a free-standing (011) film of 8 cation layers cut from polar orthorhombic (Pca21) HfO2, polar axis c, with 3 HCl taken up on each face per 37 Å² cell | PBEsol on r²SCAN+rVV10 geometries (remark: not checked against measurements; it may have no barrier to the lower form; sensitive to the arrangement of H; only metastable) | vacuum-level shift on going from the negatively to the positively polarised face -0.48 eV
a free-standing (111) film of 5 cation layers cut from polar orthorhombic (Pca21) Hf0.5Zr0.5O2, polar axis c, Hf and Zr in alternate planes, at -1.5% biaxial strain, with 1 × (OH⁻ added on the positive face and H⁺ added on the negative face) per 44 Å² cell | r²SCAN on r²SCAN+rVV10 geometries (remark: not checked against measurements; sensitive to the arrangement of H) | vacuum-level shift on going from the negatively to the positively polarised face 0.41 eV
freestanding (011)-oriented ZrO2 thin film 12 cation layers thick, cut from the ferroelectric orthorhombic Pca2_1 phase, c as polar axis, positive polar surface functionalized with OH⁻ and negative one with H⁺, areal density 1 per 38 Å² each | LDA on r²SCAN+rVV10 geometries (remark: not checked against measurements; sensitive to the arrangement of H) | vacuum-level shift on going from the negatively to the positively polarised face 1.04 eV